Calculated properties

r2SCAN gives the (10-11) face of ordered Sr0.25Ca0.75Mg2 (space group R3m, No. 160) (Mg termination above Ca, 3 Mg, Ca, Mg and Ca) a work function φ of 3.32 eV.
r2SCAN gives the (001) surface of La5B2N6 (space group C2/m) (ending in half a plane of La over N and La) a work function φ of 1.26 eV.
r2SCAN predicts that the (100) face of Sc4Ni3Zn (space group P4/mmm, No. 123) (Sc2Ni2 termination above Sc2NiZn) has a work function φ of 3.48 eV.
r2SCAN predicts that the (001) surface of Ca2Pt4Ge3Si (space group P-4m2) (ending in Ge over 2 Pt) has a work function φ of 4.47 eV.